Mg2CrIr5B2 (space group P4/mbm) | DFT (r2SCAN) | net magnetization: 0.00 μB per atom
Li<sub>3</sub>Au<sub>3</sub>Sn<sub>2</sub> (space group P-4m2) | DFT (r2SCAN) | net magnetization: 0.00 μB per atom
La9In3O2 (space group P-3m1) | DFT (r2SCAN) | net magnetization: 0.00 μB per atom
Mn3FeGe2 (space group Ibam) | DFT (r2SCAN) | net magnetization: 0.00 μB per atom